DFT results

When BaFeSi2O6 in #139 is calculated with r²SCAN, the max. atomic moment is 3.40 μB, the μ0M is 0.00 T and the FM stabilisation energy against the most favourable competing order is -18 meV per magnetic atom. When Ba2Pd3O4Cl2 in #139 is calculated with r²SCAN (remark: the magnetic order is undecided), the max. atomic moment is 0.08 μB, the μ0M is 0.02 T and the FM stabilisation energy against the most favourable competing order is 1 meV per magnetic atom. When CsMoCl4 in #63 is calculated with r2SCAN+U+rVV10, the max. atomic moment is 2.11 μB, the μ0M is 0.00 T and the FM stabilisation energy against the most favourable competing order is -32 meV per magnetic atom. When NaV2O2F5 in #139 is calculated with r2SCAN+rVV10, the max. atomic moment is 0.72 μB, the μ0M is 0.00 T and the FM stabilisation energy against the most favourable competing order is -19 meV per magnetic atom. We ran r²SCAN on Co2PtBe2 in #139 (remark: the magnetic order is undecided) and found that its max. atomic moment is 1.76 μB, its μ0M is 0.70 T, its absolute spin polarisation at the Fermi level is 68 % and its FM stabilisation energy against the most favourable competing order is 2.7 meV per magnetic atom. When Cs5Rb2Ni2F11 in #107 is calculated with r2SCAN+U, the max. atomic moment is 1.74 μB and the μ0M is 0.00 T. When YCrFeSi2 in #119 is calculated with r²SCAN, the max. atomic moment is 2.14 μB, the μ0M is 0.00 T, the absolute spin polarisation at the Fermi level is 0.0 % and the FM stabilisation energy against the most favourable competing order is -37 meV per magnetic atom. We ran r²SCAN on CsKFe2S4 in #5 and found that its max. atomic moment is 3.27 μB, its μ0M is 0.00 T and its FM stabilisation energy against the most favourable competing order is -589 meV per magnetic atom. We ran PBE on Cs3GdCl6 in P-31c and found that its max. atomic moment is 6.89 μB, its μ0M is 0.18 T and its FM stabilisation energy against the most favourable competing order is 0.0 meV per magnetic atom. When KAgMnCl6 in #82 is calculated with r2SCAN+U, the max. atomic moment is 3.77 μB, the μ0M is 0.00 T, the absolute spin polarisation at the Fermi level is 0.0 % and the FM stabilisation energy against the most favourable competing order is -5 meV per magnetic atom. When MnV2O6 in P42/mnm is calculated with r²SCAN, the max. atomic moment is 2.72 μB, the μ0M is 0.67 T, the absolute spin polarisation at the Fermi level is 100 % and the FM stabilisation energy against the most favourable competing order is 7 meV per magnetic atom. When Fe5Co8Ge3 in #221 is calculated with r²SCAN, the max. atomic moment is 3.19 μB, the μ0M is 1.75 T, the absolute spin polarisation at the Fermi level is 65 % and the FM stabilisation energy against the most favourable competing order is 124.4 meV per magnetic atom. We ran r2SCAN+rVV10 on TlReOCl5 in #40 and found that its max. atomic moment is 0.30 μB, its μ0M is 0.00 T and its FM stabilisation energy against the most favourable competing order is -7.9 meV per magnetic atom. When NaFeO3 in #221 is calculated with r²SCAN, the max. atomic moment is 2.75 μB, the μ0M is 0.96 T, the absolute spin polarisation at the Fermi level is 46 % and the FM stabilisation energy against the most favourable competing order is 125 meV per magnetic atom. We ran HSE06 on manganese(II) carbodiimide in #43 and found that its max. atomic moment is 4.07 μB, its μ0M is 0.00 T and its FM stabilisation energy against the most favourable competing order is -72 meV per magnetic atom. We ran r²SCAN on NiCoO(PO4) in Imma and found that its max. atomic moment is 1.63 μB and its μ0M is 0.00 T.